With DFT (r2SCAN), we obtain for tetragonal Ga<sub>2</sub>Cr<sub>4</sub>VTa [I4/mmm] (remark: doubtful) a magnetic moment of 0.93 μB per atom.